According to r²SCAN+U+rVV10 shifted to the HSE06 gap, C10H14MnO12 [C2/c] has an onset of direct absorption at 1 per μm of 3.96 eV, a theoretical onset above band gap of 0.11 eV, an onset of direct absorption at 10 per μm of 4.60 eV, a direct absorption at 589 nm of 0.00 per μm and an efficiency of an ideal solar cell 0.5 μm thick by direct absorption of 0.1 %.